Formula	Space group	Method	Density [g/cm³]	Mean distance to the nearest neighbour [Å]	Lattice constant a [Å]	Lattice constant c [Å]	Mean distance from the In site to its first shell of neighbours [Å]
Au-Ag-In compound Au$_{4}$Ag$_{5}$In$_{3}$	P3m1, no. 156	PBEsol	12.93	2.822	4.655	11.44	2.997